First-principles data

Within DFT (PBEsol), Ba2SrZn (P4mm) is found to have an elastic Debye temperature of 147.2 K. Within r2SCAN meta-GGA, monoclinic Ca<sub>2</sub>N<sub>2</sub>Cl (C2/c, No. 15) is found to have an elastic Debye temperature of 430.4 K. Within DFT (PBEsol), tetragonal Cd<sub>2</sub>ZnSe<sub>2</sub>Te (I-4m2, No. 119) is found to have an elastic Debye temperature of 191.2 K. Within DFT (PBEsol), rhombohedral Pb<sub>7</sub>STe<sub>6</sub> (R-3m, No. 166) is found to have an elastic Debye temperature of 189.2 K. Within DFT (PBEsol), monoclinic In<sub>2</sub>SiGeO<sub>7</sub> (P2<sub>1</sub>, No. 4) is found to have an elastic Debye temperature of 458.4 K. tetragonal B<sub>2</sub>PSb (I-42d, No. 122) was studied in r2SCAN meta-GGA, where its elastic Debye temperature equals 674.9 K. Within GAM, tetragonal CsBe<sub>4</sub>P<sub>3</sub> (P4/mmm, No. 123) is found to have an elastic Debye temperature of 450.4 K. tetragonal Rb<sub>4</sub>TeHI (I4mm, No. 107) was studied in DFT (PBEsol), where its elastic Debye temperature equals 131.8 K. Within DFT (PBEsol), rhombohedral In<sub>5</sub>PAsSb<sub>3</sub> (R3m, No. 160) is found to have an elastic Debye temperature of 210.8 K. monoclinic Cd2MgAsClI2 (Pm) was studied in DFT (PBEsol), where its elastic Debye temperature equals 129.7 K. KPS2 (P-3m1) was studied in DFT-LDA, where its elastic Debye temperature equals 439.5 K. hcp Rh was studied in DFT-LDA, where its elastic Debye temperature equals 438.7 K. When Rh (Fm-3m) is measured, the Debye temperature is 478 K (calorimetric, low-temperature limit). hexagonal HfN (P6<sub>3</sub>/mmc, No. 194) was studied in r2SCAN meta-GGA, where its elastic Debye temperature equals 519.9 K. Experimentally, HfN (B1, Fm-3m) has a Debye temperature of 421 K (calorimetric, computed per mole of metal atoms only, low-temperature specific heat). orthorhombic In<sub>2</sub>PSb (Pmc2<sub>1</sub>, No. 26) was studied in DFT (PBEsol), where its elastic Debye temperature equals 229.4 K. monoclinic Sc<sub>2</sub>ZrPdPt<sub>2</sub> (C2/c, No. 15) was studied in PET-OMat-S (machine-learned potential), where its elastic Debye temperature equals 258.1 K. Within N12, CsK2Br3 (P-3m1) is found to have an elastic Debye temperature of 142.0 K. orthorhombic TaZrWSi<sub>6</sub> (Fmm2, No. 42) was studied in DFT (PBEsol), where its elastic Debye temperature equals 564.6 K. Within DFT (PBEsol), cubic FeCo<sub>2</sub>Pb (Fm-3m, No. 225) is found to have an elastic Debye temperature of 241.6 K. Within DFT (PBEsol), InGa2AlSb4 (C2/m) is found to have an elastic Debye temperature of 186.1 K. orthorhombic CsTlGeCl<sub>5</sub>Br (Imm2, No. 44) was studied in rev-vdW-DF2, where its elastic Debye temperature equals 153.5 K. trigonal TlInRuH<sub>6</sub> (P312, No. 149) was studied in DFT (PBEsol), where its elastic Debye temperature equals 248.9 K. monoclinic Cs<sub>2</sub>RbKF<sub>4</sub> (P2/m, No. 10) was studied in DFT (PBEsol), where its elastic Debye temperature equals 205.8 K. rhombohedral La<sub>2</sub>O<sub>3</sub> (R-3c, No. 167) was studied in PET-OMAD-S (machine-learned potential), where its elastic Debye temperature equals 260.1 K. Experimentally, La2O3 (P-3m1) has a Debye temperature of 433 K. tetragonal GaAl<sub>3</sub>Sb<sub>4</sub> (I-42m, No. 121) was studied in DFT (PBEsol), where its elastic Debye temperature equals 273.4 K. Within DFT (PBEsol), rhombohedral K<sub>2</sub>PbGeBr<sub>6</sub> (R3, No. 146) is found to have an elastic Debye temperature of 136.7 K. Within MACE-MPA-0 (machine-learned potential), orthorhombic Mg<sub>3</sub>InSc<sub>4</sub>Ni<sub>2</sub> (Amm2, No. 38) is found to have an elastic Debye temperature of 338.5 K. rhombohedral Cd<sub>4</sub>ZnTe<sub>5</sub> (R3m, No. 160) was studied in DFT (PBEsol), where its elastic Debye temperature equals 169.1 K. orthorhombic Ca<sub>2</sub>RhCuGa (Imm2, No. 44) was studied in DFT (PBEsol), where its elastic Debye temperature equals 294.3 K. orthorhombic Ir<sub>4</sub>Ni (Immm, No. 71) was studied in DFT (PBEsol), where its elastic Debye temperature equals 428.6 K. rhombohedral Ag<sub>2</sub>HfWO<sub>6</sub> (R-3, No. 148) was studied in DFT (PBEsol), where its elastic Debye temperature equals 391.1 K. monoclinic Ba<sub>4</sub>Zn<sub>5</sub>Bi (C2/m, No. 12) was studied in PET-MAD-S 1.6 (machine-learned potential), where its elastic Debye temperature equals 146.6 K. orthorhombic Au<sub>5</sub>Tl (Cmmm, No. 65) was studied in DFT (PBEsol), where its elastic Debye temperature equals 118.1 K.